Formula	Symmetry	Case	Method	Result
iron arsenide (FeAs)	-	(001) film, thickness ~9 Å, Sb replacing the outermost As atoms	HSE06 hybrid DFT	N(E) within ~0.2 eV of EF 0.188 states/eV per atom; spin polarisation near the Fermi level 40.64 %; maximum site-projected spin moment 2.898 Bohr magnetons
Co2AuSe4	I41/amd	neutral Au vacancy, 28-atom cell	DFT (PBEsol)	N(E) within ~0.4 eV of EF 0.533 states/eV per atom